{"formula": "[WF3(OH)2(H2O)]- in aqueous media", "case": "S = 1 state in an octahedral environment", "xc": "ωB97M-V/SMD//B3LYP-D4 with no outer waters", "remark": "a species may have a lower form", "minimum tungsten–fluorine Wiberg bond index": 0.51, "largest WBI among the W–F bonds": 0.53, "tungsten–hydroxo Wiberg bond order (WBO)": 0.75, "WBI(W–OH₂)": 0.32}